Compound; Case; Theory; Ionization potential [eV]
HfSe2; sheet; LDA; 5.6